Computed values

Calculations on the reaction La(CF3COO)3* → La vacancy + La(CF3COO)3(g) at a top La atom (originally bonded to 9 F) on LaF3(0001) surface (1.33 nm² cell) with ωB97M-V//r2SCAN+rVV10 (remark: not checked against measurements) yield an energy to desorb the etch product of 7.17 eV.

With rev-vdW-DF2//r2SCAN+rVV10, we obtain for the reaction Al(CF3COO)* + 2 F* → Al vacancy + AlF2(CF3COO)(g) at a top Al atom (originally bonded to 6 F) on sixfold-coordinated site on the α-AlF3 (01-12) surface (1.92 nm² cell) (remark: not checked against measurements) an energy to desorb the etch product of 5.57 eV.

With RPBE//r2SCAN+rVV10, we obtain for the reaction MgCl2(NMe3)* + 2 H* (on O) → Mg vacancy holding 2 H + MgCl2(NMe3)(g) at a top Mg atom (originally bonded to 5 O) on bare MgO(100) (1.41 nm² cell) (remark: not checked against measurements; a state may be metastable) an energy to desorb the etch product of 1.03 eV.

Calculations on the reaction ZrI2* + 2 F* → Zr vacancy + ZrF2I2(g) at a top Zr atom (originally bonded to 6 F) on β-ZrF4(-111) surface (1.80 nm² cell) with ωB97M-V//r2SCAN+rVV10 (remark: not checked against measurements) yield an energy to desorb the etch product of 2.13 eV.

Calculations on the reaction YCl3(CH3CN)* + 3 H* (on O) → Y vacancy holding 3 H + YCl3(CH3CN)(g) at a top Y atom (originally bonded to 5 O) on pristine bixbyite Y2O3(111) surface (1.94 nm² cell) with r2SCAN+rVV10 (remark: not checked against measurements; a state may be metastable) yield an energy to desorb the etch product of 6.50 eV.

With r2SCAN+rVV10, we obtain for the reaction Sc(NMe2)3* → Sc vacancy + Sc(NMe2)3(g) at a top Sc atom (originally bonded to 5 F) on fivefold-coordinated site on ScF3(100) (1.62 nm² cell) (remark: not checked against measurements; a state may be metastable; includes a rearrangement of the surface; the vacancy's form may be peculiar to r2SCAN+rVV10) an energy to desorb the etch product of 5.27 eV.

Calculations on the reaction AlCl3(N2H4)2* + 3 H* (on O) → Al vacancy holding 3 H + AlCl3(N2H4)2(g) at a top Al atom (originally bonded to 3 O) on bare α-Al2O3(0001) (1.37 nm² cell) with ωB97M-V//r2SCAN+rVV10 (remark: not checked against measurements; a state may be metastable) yield an energy to desorb the etch product of 3.96 eV.

With rev-vdW-DF2//r2SCAN+rVV10, we obtain for the reaction Ba(Me2amd)2* → Ba vacancy + Ba(Me2amd)2(g) (Me2amd = N,N'-dimethylacetamidinate) at a top Ba atom (originally bonded to 7 F) on BaF2(111) surface (1.48 nm² cell) (remark: not checked against measurements) an energy to desorb the etch product of 4.36 eV.